Within GGA-PBE, hexagonal ordered Ge₀.₅Si₀.₅O₂ in P6̄m2 (remark: doubtful) is found to have a hole mass (harmonic mean over directions) of 1.873 m_e.
Within GGA-PBEsol, orthorhombic CsHClF in Ima2 (-1.5% biaxial strain in the (010) plane, other dimensions held) is found to have a lowest optical phonon at the zone centre (negative if imaginary) of 36.36 cm⁻¹, a mean electronic relative permittivity of 2.420 and a long-wavelength refractive index (mean over directions) of 1.556.
rhombohedral MgPb₃S₄ in R3̄m was studied in PET-MAD-S 1.6 (machine-learned potential), where its volume equals 24.4 Å³/atom.
tetragonal Ni₃Pd₃CoMn in P4̄m2 (+2% uniaxial strain along [001], other dimensions held) was studied in GGA-PBEsol, where its theoretical band gap equals 0.00 eV.
monoclinic ordered Hf₀.₂₅Ti₀.₇₅O₂ in P2 was studied in MACE-MPA-0 (machine-learned potential), where its volume equals 11.0 Å³/atom.
Within GGA-PBEsol, Fe3GaC in Pm-3m (no spin) (remark: doubtful: it includes the strain energy of another functional's geometry) is found to have an energy relative to the ferromagnetic start of 42.02 meV per Fe atom.
rhombohedral GaIn₆As₇ in R3m was studied in GGA-PBE, where its volume equals 28.8 Å³/atom.
Li2CS3 in P63/mcm was studied in r2SCAN meta-GGA, where its volume equals 16.0 Å³/atom.